Simulation summary

compound & case & functional & remark & result \\
\hline
amorphous HfO2 with 6.7 OH per nm² & inhibitor layer of HCOOH (bound by HCOOH + OH* → CHO2* + H2O), 1.19 nm² cell & HSE06-D3(BJ)//r2SCAN+rVV10 & r2SCAN+rVV10 missed its lab check on layers' densities and losses; one patch of a glass that a learned potential made & reaction energy per added molecule (from 5 to 5.9 per nm²) -0.12 eV; reaction energy per added molecule (from 5.9 to 6.7 per nm²) 0.33 eV \\
bare NiAl(110) & reaction H2 → H* + H*, 0.92 nm² cell, gas at 10 Pa & transition-state theory on r2SCAN+rVV10 & this method missed its lab check on barriers; assumes that the H is carried off & log10 of the net rate per site in s⁻¹, ignoring competing reactions (150 °C) 3.6; log10 of the net rate per site in s⁻¹, ignoring competing reactions (250 °C) 3.6; log10 of the net rate per site in s⁻¹, ignoring competing reactions (350 °C) 3.6; log10 of the net rate per site in s⁻¹, ignoring competing reactions (450 °C) 3.5 \\